DFT results

| compound | space group | method | E_surf [J/m2] |
|---|---|---|---|
| Ru7Mo(0001) surface | P-6m2, No. 187 | r²SCAN | 2.7 |